Simulation summary

GGA-PBEsol run on zinc cluster (n = 5) on a bare RuAl(110) substrate, lowest flat-lying form finished: minimum Zn–Zn distance within the cluster = 2.58 Å, shortest distance to a surface Ru atom = 2.44 Å, Q_Bader of the cluster = 0.27 e, net spin magnetisation of the cluster by Hirshfeld partitioning = 0.0 Bohr magnetons, adhesion energy relative to the free cluster frozen in its supported geometry (positive = bound) = 9.51 eV
r²SCAN+rVV10 run on Zn_2 supported on β-Si₃N₄ (101̄0) with 4.5 NH₂ per nm² and 4.5 NH per nm², lowest flat-lying form finished: minimum Zn–Zn distance within the cluster = 2.82 Å, shortest distance to a surface H atom = 2.66 Å, Q_Bader of the cluster = 0.04 e, net spin magnetisation of the cluster by Hirshfeld partitioning = 0.0 Bohr magnetons, adhesion energy relative to the free cluster frozen in its supported geometry (positive = bound) = 0.55 eV
r²SCAN+rVV10 run on a 4-atom Zn cluster on 4H-SiC(0001), with one H on each top Si atom, lowest heaped or upright form finished: minimum Zn–Zn distance within the cluster = 2.58 Å, shortest distance to a surface H atom = 3.07 Å, Q_Bader of the cluster = 0.05 e, net spin magnetisation of the cluster by Hirshfeld partitioning = 0.0 Bohr magnetons, adhesion energy relative to the free cluster frozen in its supported geometry (positive = bound) = 0.32 eV
r²SCAN+rVV10 run on a 4-atom Zn cluster on W(110), with half a layer of O in threefold hollows (2×1), lowest heaped or upright form finished: minimum Zn–Zn distance within the cluster = 2.40 Å, shortest distance to a surface O atom = 2.09 Å, Q_Bader of the cluster = 0.80 e, net spin magnetisation of the cluster by Hirshfeld partitioning = 0.0 Bohr magnetons, adhesion energy relative to the free cluster frozen in its supported geometry (positive = bound) = 4.95 eV
r²SCAN+rVV10 run on a 3-atom Zn cluster on Al(111), lowest flat-lying form finished: minimum Zn–Zn distance within the cluster = 2.57 Å, shortest distance to a surface Al atom = 2.62 Å, net spin magnetisation of the cluster by Hirshfeld partitioning = 0.0 Bohr magnetons, adhesion energy relative to the free cluster frozen in its supported geometry (positive = bound) = 3.31 eV
r²SCAN+rVV10 run on 5-atom Zn cluster on hydroxylated monoclinic HfO₂(1̄11), with 2.3 terminal OH and 2.3 bridging OH per nm², lowest heaped or upright form finished: minimum Zn–Zn distance within the cluster = 2.46 Å, shortest distance to a surface O atom = 2.05 Å, Q_Bader of the cluster = 0.27 e, net spin magnetisation of the cluster by Hirshfeld partitioning = 0.0 Bohr magnetons, adhesion energy relative to the free cluster frozen in its supported geometry (positive = bound) = 2.37 eV